Calculated properties

Compound & Space group & Method & Result \\
\hline
CuAg$_3$TeS & P2$_1$ & HSE06+D3 & formation energy per atom -0.09 eV per atom \\
Bi$_2$Sb & R$\bar{3}$m & r2SCAN+rVV10 & cell volume per atom 34.9 A^3/atom \\